LaFe [R-3m], (11-20) surface, 5.9 Å film by HSE06 => density of states within about 0.2 eV of the Fermi energy 0.606 states/eV per atom, degree of spin polarisation around E_F -24.61 %
AgPS [Pnma, #62], (100) facet, 5.9 Å film by optB88-vdW => density of states within about 0.2 eV of the Fermi energy 0.073 states/eV per atom
Ni2PdFe2Mn, slab model of the (110) surface, about 7 Å thick, with Co for the outermost Mn by HSE06 => density of states within about 0.2 eV of the Fermi energy 0.270 states/eV per atom, degree of spin polarisation around E_F -20.26 %, largest single-site spin moment (m_max) 3.981 Bohr magnetons
Pt2Co [I4/mmm, #139], (100) facet, 6.7 Å film by HISS => density of states within about 0.2 eV of the Fermi energy 0.296 states/eV per atom, degree of spin polarisation around E_F 4.01 %, largest single-site spin moment (m_max) 2.496 Bohr magnetons
Pt4RhTa5 [P4/mmm, #123], (101) facet, 11.1 Å film by r2SCAN+SOC => density of states within about 0.2 eV of the Fermi energy 0.824 states/eV per atom
Al3PtHf3Ge2 [P-62m, #189], (10-10) facet, 5.9 Å film by r²SCAN => density of states within about 0.2 eV of the Fermi energy 0.559 states/eV per atom
Au4Sr5Ge [P4/mmm, #123], (101) facet, 11.0 Å film by HSE06 (remark: doubtful) => density of states within about 0.2 eV of the Fermi energy 0.522 states/eV per atom
PtCo4 [I4/m, #87], (110) facet, 12.0 Å film by PBEsol => density of states within about 0.2 eV of the Fermi energy 1.131 states/eV per atom, degree of spin polarisation around E_F -71.70 %, largest single-site spin moment (m_max) 2.011 Bohr magnetons
SnIr2Sc3 [P4/mmm, #123] by r2SCAN+D3(BJ)-ATM => density of states within about 0.2 eV of the Fermi energy 0.366 states/eV per atom
Zr2Pd4ZnAl [P-3m1], (10-10) surface, 7.4 Å film by HSE06 => density of states within about 0.2 eV of the Fermi energy 0.363 states/eV per atom
In2ZnBa5, slab model of the (010) surface, about 7 Å thick (on the ordered crystal's own axes), with Ca for the outermost Ba by PBEsol => density of states within about 0.2 eV of the Fermi energy 0.777 states/eV per atom
Mo4W2Ta [Cm, #8], (010) facet, 6.3 Å film by r²SCAN => density of states within about 0.2 eV of the Fermi energy 0.848 states/eV per atom